Calculated properties

SnGeSi6 in Pmm2 (+4.5% shear, axes [010] and [001]) was studied in DFT-HSE06, where its lowest optical phonon at the zone centre (negative if imaginary) equals 77.95 cm⁻¹.